Computed values

[derived from a search for surface states (r²SCAN)] chalcopyrite BeGeP₂ (remark: may differ on a face or cut of like energy): bulk bandgap retention at the surface with a semilocal functional = 61 %